formula	space group	system	theory	result
threefold vacancy beside La in HfO2 at Δμ(O) = −4.4 eV	-	-	HSE06	adiabatic detrapping energy of the first captured electron 2.00 eV; relaxation energy for the first trapped electron 1.06 eV; E_binding 1.04 eV
alpha-HfNBr	-	(0 0 1) slab	r²SCAN+rVV10	E_vac − E_VBM 6.39 eV
Sr2TiSiO6	Fm-3m, No. 225	-	r²SCAN+rVV10	average volume per atom 10.7 Å³/atom
K3VO4·3H2O	R3, No. 146	-	r²SCAN	ΔEf -1.65 eV per atom